r2SCAN run on rhombohedral Ag1 Y2 Zn16 (space group R3m, no. 160) finished: partial DOS of Y 4d states at EF per eV and Y atom = 0.88, partial DOS of Ag 4d states at EF per eV and Ag atom = 0.034, partial DOS of Zn 3d states at EF per eV and Zn atom = 0.006
HSE06 run on monoclinic strontium orthosilicate (space group P2_1/m, no. 11) finished: calculated bandgap = 5.92 eV
r2SCAN run on orthorhombic Au4 In2 Pd1 (space group Cmmm, no. 65) finished: average Bader charge of Pd = -0.24 e, average Bader charge of Au = -0.37 e, average Bader charge of In = 0.86 e
r2SCAN run on TaAuZn2 (space group P4mm) finished: ⟨ε2^inter⟩ (800–2500 nm) = 28
r2SCAN run on tetragonal Fe4 Nb1 Ti5 (space group P4/mmm, no. 123) finished: volume per atom = 13.7 Å³ per atom
r2SCAN run on monoclinic In1 Sc6 Zr3 (space group P2_1/m, no. 11) finished: Drude plasma frequency = 1.79 eV, Fermi velocity vF (rms) = 1.91 ×10⁵ m/s, ρλ = 32.4 ×10⁻¹⁶ Ω m², minimum unscreened plasma frequency = 0.95 eV, largest intraband plasma frequency = 2.72 eV, ρ × λ (best axis) = 14.9 ×10⁻¹⁶ Ω m²
r2SCAN run on hexagonal Al1 Ir1 Mg1 (space group P-62m, no. 189) finished: unscreened intraband plasma energy = 4.75 eV, smallest principal value of unscreened ħω_p = 4.57 eV, lowest plasmon energy = 17.97 eV, localised surface plasmon Q factor (−ε1/ε2) for 633 nm light = 0.16, absorptance averaged over the solar spectrum in the opaque limit = 35 %, visible light transmittance of a 10 nm film = 20 %
r2SCAN run on XA-type Fe2NiAl finished: Drude plasma frequency = 5.61 eV, Fermi velocity vF (rms) = 6.69 ×10⁵ m/s, ρλ = 12.2 ×10⁻¹⁶ Ω m², charge-current spin polarization Pj = 97 %
r2SCAN+rVV10 shifted to the HSE06 gap run on monoclinic C10H8CdN6Se2 (space group P2_1/c, no. 14) finished: RI (long-wavelength limit) = 1.86, high-frequency dielectric constant = 3.46, 589 nm refractive index = 1.91, birefringence in the long-wavelength limit = 0.379, Δn(589 nm) = 0.418, V-number = 22
r2SCAN+U run on tetragonal F8 Fe2 Pb1 (space group I-42m, no. 121) finished: energy offset ΔE to the next same-spin valence band = 1.09 eV
r2SCAN run on orthorhombic Ca1 Cu4 Y1 (space group Imm2, no. 44) finished: Cu–Cu nearest-neighbor distance = 2.47 Å, minimum yttrium–copper bond distance d_min = 2.92 Å, minimum calcium–copper bond distance d_min = 2.96 Å
r2SCAN run on tetragonal B1 In1 Ir1 Ni2 (space group P4/mmm, no. 123) finished: electron occupation of the 3d subshell per nickel atom = 8.9, centroid of the occupied Ni 3d PDOS (EF = 0) = -2.13 eV, electron occupation of the 5d subshell per iridium atom = 8.0, centroid of the occupied Ir 5d PDOS (EF = 0) = -3.65 eV, electron occupation of the 5s subshell per indium atom = 1.1, centroid of the occupied In 5s PDOS (EF = 0) = -7.06 eV
r2SCAN run on YMg2Cu9 (space group P63/mmc) finished: mean Bader basin volume V_Bader of Y = 15.0 Å³, mean Bader basin volume V_Bader of Mg = 6.3 Å³, mean Bader basin volume V_Bader of Cu = 15.9 Å³
r2SCAN+rVV10 run on orthorhombic Ag3 Cl8 Ir1 (space group C222, no. 21), 193Ir Mössbauer spectrum finished: Ir Mössbauer isomer shift with respect to iridium metal = -1.42 mm/s
r2SCAN run on tetragonal Ag1 Au2 Ba1 Zn1 (space group I-4m2, no. 119) finished: formation enthalpy = -0.46 eV/atom
r2SCAN+U run on Ga-1212 Sr2EuCu2GaO7 finished: magnetic moment = 0.46 Bohr magnetons per atom
r2SCAN+U run on tetragonal Cr1 Cs2 F6 I1 (space group I4/mmm, no. 139) finished: volume per atom = 21.2 Å³ per atom
r2SCAN run on Nb12RhAu3 (space group Pmmm) finished: interband imaginary permittivity ε″ at 0.5 eV = 133, interband imaginary permittivity ε″ at 0.75 eV = 92, interband imaginary permittivity ε″ at 1 eV = 66, interband imaginary permittivity ε″ at 1.25 eV = 50, interband imaginary permittivity ε″ at 1.5 eV = 44, interband imaginary permittivity ε″ at 2 eV = 33
r2SCAN run on tetragonal Cd1 Ge2 Y2 (space group P4/mbm, no. 127) finished: partial DOS of Y 4d states at EF per eV and Y atom = 0.50, partial DOS of Cd 4d states at EF per eV and Cd atom = 0.012, partial DOS of Ge 4s states at EF per eV and Ge atom = 0.004, partial DOS of Ge 4p states at EF per eV and Ge atom = 0.14
r2SCAN run on orthorhombic Fe1 Pt1 Ru1 V1 (space group Pmmm, no. 47) finished: formation enthalpy = -0.34 eV/atom
r2SCAN+rVV10 run on Na2AgYCl6 (space group R3) finished: average Bader charge of Na = 0.88 e, average Bader charge of Ag = 0.65 e, average Bader charge of Y = 2.18 e, average Bader charge of Cl = -0.77 e
r2SCAN run on monoclinic As1 O6 Tl1 V1 (space group C2, no. 5) finished: largest on-site spin moment (sphere-integrated) = 0.74 μB
r2SCAN+rVV10 run on orthorhombic Cl4 Cs1 Tl3 (space group Cmmm, no. 65) finished: energy offset between the first and second valence bands = 0.29 eV
r2SCAN+U run on rhombohedral Ag3 Cr1 F6 (space group R-3c, no. 167) finished: magnetic moment at the Cr site = 2.42 μB
r2SCAN+rVV10 run on rhombohedral Bi1 Se1 Sn1 (space group R3m, no. 160) finished: absorptance averaged over the solar spectrum in the opaque limit = 49 %, visible light transmittance of a 10 nm film = 18 %, hyperbolic bandwidth = 0.00 eV, ⟨ε2^inter⟩ (800–2500 nm) = 13
r2SCAN run on hexagonal As1 C1 Hf1 Nb1 (space group P6_3mc, no. 186) finished: absolute value of the nuclear quadrupole coupling constant of niobium = 17.1 MHz, highest nuclear quadrupole resonance frequency of niobium = 2.84 MHz, principal component of the electric field gradient at the carbon site = 0.12 ×10²¹ V/m², (Vxx − Vyy)/Vzz at the C site = 0.00, principal component of the electric field gradient at the arsenic site = -3.97 ×10²¹ V/m², (Vxx − Vyy)/Vzz at the As site = 0.00
r2SCAN run on ScAu4Si2 (space group Cmmm) finished: wavelength of the dip in reflectivity = 500 nm, reflectivity at the dip = 50 %
r2SCAN run on SrMg16Al12 (space group R3m) finished: mean Bader basin volume V_Bader of Sr = 18.7 Å³, mean Bader basin volume V_Bader of Mg = 8.8 Å³, mean Bader basin volume V_Bader of Al = 35.9 Å³
r2SCAN run on tetragonal P3 Se1 Y4 (space group I4/mmm, no. 139) finished: interband imaginary permittivity ε″ at 0.5 eV = 4.1, interband imaginary permittivity ε″ at 0.75 eV = 1.0, interband imaginary permittivity ε″ at 1 eV = 0.36, interband imaginary permittivity ε″ at 1.25 eV = 0.23, interband imaginary permittivity ε″ at 1.5 eV = 0.46, interband imaginary permittivity ε″ at 2 eV = 4.8
r2SCAN+U shifted to the HSE06 gap run on rhombohedral H6 Na1 O14 S2 V3 (space group R-3m, no. 166) finished: refractive index at 589 nm (E ⊥ c) = 1.79, refractive index along the c axis at 589 nm = 1.68
r2SCAN run on monoclinic Ge2 Ru1 Sc2 (space group C2/m, no. 12) finished: ⟨ε2^inter⟩ (800–2500 nm) = 29
r2SCAN+rVV10 shifted to the HSE06 gap run on triclinic C18H24F12N8NiP2 (space group P-1, no. 2) finished: direct absorption edge (α = 1 μm⁻¹) = 4.28 eV, calculated absorption edge offset above Eg = 0.00 eV, direct absorption edge (α = 10 μm⁻¹) = 4.49 eV, linear absorption coefficient (direct transitions, 589 nm) = 0.00 per μm, ideal solar conversion efficiency of a 0.5 micron thick PV cell without phonon-assisted absorption = 0.0 %